First-principles data

[vdW-DF3-opt1] Li3AuI4 in Amm2, on the lattice of Li3AgI4: calculated lowest direct bandgap = 1.533 eV